DFT results

compound; space group; functional; computed band gap [eV]
niobium osmium telluride NbOsTe4; Pmn2_1; DFT-HSE06; 0.00
zinc manganese chromium sulfide ZnMnCrS4; Imma; DFT-HSE06; 0.00